Simulation summary

Q: What does r²SCAN, of the electrons alone, at long wavelengths give for La2NSeF (P3m1)?
A: The index of refraction (n) is 2.406 and the double refraction is 0.111.

Task: estimate the DFT-r2SCAN result for ZnRh<sub>2</sub>Co (Pmc2<sub>1</sub>, orthorhombic).
Answer: atomic volume 13.1 Å3/atom

Task: estimate the DFT-r2SCAN result for CaPt3Si2 (P6/mmm).
Answer: calculated energy band gap 0.00 eV

Q: What does a learned potential, harmonic, on a structure that the potential relaxed and DFT didn't give for K4Na5Li3S6O24 (P3)?
A: The frequency of the softest zone-centre optic mode with a machine-learning interatomic potential (negative when imaginary) is 42 cm-1, the ω<sub>max</sub>(Γ) (MLIP, no LO-TO splitting) is 1243 cm-1, the MLIP-predicted frequency of the softest cell-doubling mode (negative for an unstable mode) is 16 cm-1, the most negative phonon frequency (MLIP, 0 if no imaginary modes) is 0 cm-1, the maximum phonon frequency (machine-learning potential) is 1281 cm-1 and the mean phonon frequency ⟨ω⟩ (MLIP) is 438 cm-1.

Q: What does r²SCAN+rVV10 give for Hg2PO3F (Cm)?
A: The min ω<sub>opt</sub>(Γ) is 14 cm-1 and the maximum phonon frequency ω<sub>max</sub> at Γ (with NAC) is 1219 cm-1.

Task: estimate the r²SCAN+rVV10 result for SrRbSb (P4/nmm, tetragonal).
Answer: magnetization M 0.00 μ_B/atom

Q: What does r²SCAN+rVV10 give for Sn<sub>2</sub>Na<sub>3</sub>Cl<sub>7</sub> (P1, triclinic)?
A: The density is 2.77 g/cm³, the energy above the convex hull of competing phases is 48 meV per atom and the cohesive energy per atom is 3.26 eV atom⁻¹.

Task: estimate the DFT-r2SCAN result for Cu<sub>4</sub>BaRaAs<sub>4</sub> (P4mm, tetragonal).
Answer: photon-energy span of the hyperbolic band 0.16 eV, C* (CIE L*C*h) 13, color coordinate L* 60, a* (redness/greenness) 2, CIELAB b* -13 and plasma energy (minimum over polarisation directions) 2.09 eV

Q: What does r²SCAN, for the best-conducting or the mean polarisation give for Cu2Al (I4/mmm)?
A: The ħω_p of the lowest plasmon (most conductive polarisation or polarisation average) is 16.23 eV.

Task: estimate the DFT-r2SCAN result for BaAg6O8Cl (Fm-3m).
Answer: E<sub>f</sub> -0.54 eV atom⁻¹

Q: What does the Wannier-Mott model (on r²SCAN's masses and permittivity) give for Zn4Se2I3Br (Pmm2)?
A: The Wannier-Mott exciton radius is 15.2 Å and the exciton binding energy in the hydrogenic Wannier model is 0.097 eV.

Q: What does DFT-r2SCAN give for K2AgSbS3 (P213)?
A: The max(⟨m<sub>e</sub>*⟩, ⟨m<sub>h</sub>*⟩) is 10.22 m_e and the ratio of the larger to the smaller of the average electron and hole effective masses is 6.62.

Q: What does DFT-r2SCAN give for KBS<sub>2</sub>O<sub>8</sub> (P4/ncc, tetragonal)?
A: The E<sub>f</sub> is -1.81 eV atom⁻¹.

Q: What does DFT-r2SCAN give for NiHf<sub>3</sub>H<sub>4</sub> (P4/mmm, tetragonal)?
A: The density is 11.83 g/cm³, the energy above the convex hull of competing phases is 39 meV per atom, the cohesive energy per atom is 4.62 eV atom⁻¹ and the total density of states (TDOS) at E<sub>F</sub> is 0.53 per eV per atom.

Task: estimate the r²SCAN+rVV10 result for NbReO6 (I4).
Answer: energy above the convex hull of competing phases 22 meV per atom

Task: estimate the DFT-r2SCAN result for Sc<sub>4</sub>Se<sub>4</sub>S (C2/m, monoclinic).
Answer: magnetization M 0.00 μ_B/atom

Q: What does DFT-r2SCAN give for LiGa2 (P4/mmm)?
A: The density is 4.93 g/cm³, the cohesive energy per atom is 2.58 eV atom⁻¹ and the total density of states (TDOS) at E<sub>F</sub> is 0.276 per eV per atom.

Task: estimate the r²SCAN+rVV10, averaged at 300 K result for cubic cesium tin tribromide.
Answer: mean hole effective mass m<sub>h</sub>* 0.05 m_e

Task: estimate the DFT-HSE06 result for Pb<sub>2</sub>CaBr<sub>6</sub> (Immm, orthorhombic).
Answer: calculated minimum direct band gap 3.99 eV

Task: estimate the DFT-HSE06 result for Sn<sub>2</sub>ZrF<sub>8</sub> (C2, monoclinic).
Answer: calculated energy band gap 5.52 eV

Q: What does DFT-r2SCAN give for TbLaC<sub>4</sub> (C2/m, monoclinic) (remark: 4f moments left out)?
A: The magnetization M is 0.00 μ_B/atom.

Q: What does DFT-r2SCAN give for hexagonal lithium zinc antimonide?
A: The static k value is 26.1.

Q: What does DFT-r2SCAN give for YNiSb (F-43m)?
A: The magnetization M is 0.00 μ_B/atom.

Task: estimate the DFT-HSE06 result for MgAc<sub>2</sub>O<sub>4</sub> (I4/mmm, tetragonal).
Answer: magnetization M 0.00 μ_B/atom